DFT results

Calculations on a neutral niobium vacancy (Vac_Nb) (site 3 of 3) in monoclinic C6 Nb3 V2 W1 [Pm] (24-atom supercell) with DFT-r2SCAN yield a N(E) within ~0.4 eV of EF of 0.365 states/eV per atom.

With r2SCAN+D3(BJ), we obtain for tetragonal Mo1 Si8 V1 W2 [P4/mmm] a N(E) within ~0.4 eV of EF of 0.213 states/eV per atom.

With HSEsol, we obtain for trigonal Ni1 Pd2 Te6 [P-31m] a N(E) within ~0.4 eV of EF of 0.373 states/eV per atom.

With HSE12s, we obtain for δ-AuSn [P6_3/mmc] a N(E) within ~0.4 eV of EF of 0.290 states/eV per atom.

Calculations on neutral interstitial strontium (Sr_i) in tetragonal Ba5 Sr4 [I4/mmm] (27-atom supercell) with optB88-vdW yield a N(E) within ~0.4 eV of EF of 1.377 states/eV per atom.

Calculations on a neutral Ge-on-Pt antisite in Ba2Pt6GaGe [R-3m] (30-atom cell) with DFT-r2SCAN yield a N(E) within ~0.4 eV of EF of 0.371 states/eV per atom.

With DFT-r2SCAN, we obtain for Ti2Co3Al [P4/mmm] a N(E) within ~0.4 eV of EF of 0.416 states/eV per atom, a spin polarization around the Fermi energy of 71.17 % and a maximum local spin moment of 1.337 μB.

Calculations on a neutral germanium antisite on the titanium site (Ge_Ti) in tetragonal Ge1 Pd9 Ti2 [P4/mmm] (48-atom supercell) with DFT-PBEsol yield a N(E) within ~0.4 eV of EF of 0.342 states/eV per atom.

With DFT-r2SCAN, we obtain for a neutral copper vacancy (V_Cu) in tetragonal Cs1 Cu4 S3 [P4/mmm] (32-atom supercell) a N(E) within ~0.4 eV of EF of 0.556 states/eV per atom.

Calculations on I substituting for Se in Y2Ga2Se [R-3m] (1 in 7) with r2SCAN+SOC yield a N(E) within ~0.4 eV of EF of 0.209 states/eV per atom.

Calculations on a gold substitutional on copper (Au_Cu) (site 3 of 9) in monoclinic Ag1 Cu9 Pd2 Sn4 [Pm] (1-in-18 replacement) with SG4 yield a N(E) within ~0.4 eV of EF of 0.306 states/eV per atom.

With DFT-r2SCAN, we obtain for triclinic Hg4 Sc1 Y1 [P-1] (remark: doubtful: the cells may differ in a second way, such as a distortion that only some of them made, so their differences needn't come from the stated change) a N(E) within ~0.4 eV of EF of 0.614 states/eV per atom.

With DFT-HSE06, we obtain for a zinc substitutional on indium (Zn_In) in orthorhombic In1 Sn1 [Pmmn] (6.25% Zn doping) a N(E) within ~0.4 eV of EF of 0.425 states/eV per atom.

With GAM, we obtain for a tin substitutional on aluminum (Sn_Al) in monoclinic Al2 Cu1 Ga1 Hf3 Rh2 [Cm] (1-in-6 replacement) (remark: doubtful: the average over energy may be far from the value at the Fermi level itself, and can even change the other way) a N(E) within ~0.4 eV of EF of 0.408 states/eV per atom.

With DFT-r2SCAN, we obtain for a neutral tin vacancy (V_Sn) (next to 3 Au and 1 Cu) in triclinic Au4 Cu1 In1 Sn6 [P1] (24-atom supercell) a N(E) within ~0.4 eV of EF of 0.394 states/eV per atom.

Calculations on Y substituting for Ca in Ca2CuO3 [Immm] (10% Y) with PBEsol+U yield a N(E) within ~0.4 eV of EF of 0.172 states/eV per atom.

Calculations on a neutral zinc vacancy (V_Zn) in rhombohedral Al6 Ga3 Zn2 [R-3m] (44-atom supercell) with DFT-PBEsol yield a N(E) within ~0.4 eV of EF of 0.352 states/eV per atom.

Calculations on a neutral In-on-Zn antisite in Zr2ZnIn [P4/mmm] (32-atom cell) with SG4 yield a N(E) within ~0.4 eV of EF of 0.803 states/eV per atom.

With DFT-PBEsol, we obtain for a neutral silver antisite on the germanium site (Ag_Ge) in rhombohedral Ag3 Ca4 Ge1 [R-3m] (32-atom supercell) a N(E) within ~0.4 eV of EF of 0.486 states/eV per atom.

Calculations on a bromine substitutional on nitrogen (Br_N) in trigonal Mo1 N1 [P3m1] (1-in-18 replacement) with WC yield a N(E) within ~0.4 eV of EF of 0.571 states/eV per atom.

Calculations on orthorhombic Ga8 Mg2 Pd1 [Cmmm] with DFT-PBEsol yield a N(E) within ~0.4 eV of EF of 0.362 states/eV per atom.

Calculations on O substituting for N (site 3 of 5) in Ga5AlN5As [Cm] (1 in 15) with HSEsol yield a N(E) within ~0.4 eV of EF of 0.060 states/eV per atom.

With r2SCAN+SOC, we obtain for Bi substituting for Sn in AgSn2Sb [R-3m] (1 in 14) a N(E) within ~0.4 eV of EF of 0.421 states/eV per atom.

Calculations on a zinc substitutional on copper (Zn_Cu) in orthorhombic Cu1 Rb1 S3 U1 [Cmcm] (1-in-6 replacement) with DFT-PBEsol yield a N(E) within ~0.4 eV of EF of 0.996 states/eV per atom, a spin polarization around the Fermi energy of 97.13 %, a total magnetic moment per cell of 13 μB and a maximum local spin moment of 1.890 μB.

With HSE06+D3(BJ), we obtain for an arsenic substitutional on selenium (As_Se) (site 3 of 4) in monoclinic Hf3 Se8 Ti1 [P2/m] (12.5% As doping) a N(E) within ~0.4 eV of EF of 0.192 states/eV per atom.

Calculations on hexagonal Al3 Cr1 La2 [P6_3/mmc] with DFT-HSE06 yield a N(E) within ~0.4 eV of EF of 0.453 states/eV per atom, a spin polarization around the Fermi energy of 15.02 % and a maximum local spin moment of 3.970 μB.

With DFT-PBEsol, we obtain for Re substituting for Ta in α-Ta2C [P-3m1] (1 in 18) a N(E) within ~0.4 eV of EF of 0.312 states/eV per atom.

With HISS, we obtain for a neutral Ti vacancy (13-fold site) in Ti6Al2P [P-62m] (54-atom cell) a N(E) within ~0.4 eV of EF of 0.520 states/eV per atom.

Calculations on a phosphorus substitutional on carbon (P_C) (site 1 of 2) in monoclinic C6 Ti5 Zr1 [C2/m] (1-in-18 replacement) with DFT-PBEsol yield a N(E) within ~0.4 eV of EF of 0.186 states/eV per atom.

Calculations on a neutral Rb vacancy in RbEuO2 [R-3m] (28-atom cell) with DFT-PBEsol yield a N(E) within ~0.4 eV of EF of 0.995 states/eV per atom, a spin polarization around the Fermi energy of 100 %, a total magnetic moment per cell of 41 μB and a maximum local spin moment of 6.041 μB.

With DFT-PBEsol, we obtain for an iridium substitutional on iron (Ir_Fe) in tetragonal B1 Fe2 [I4/mcm] (1-in-16 replacement) a N(E) within ~0.4 eV of EF of 0.840 states/eV per atom, a spin polarization around the Fermi energy of -7.50 %, a total magnetic moment per cell of 25.23 μB and a maximum local spin moment of 1.861 μB.

With DFT (LDA), we obtain for Ga5N4P [R3m] a N(E) within ~0.4 eV of EF of 0.061 states/eV per atom.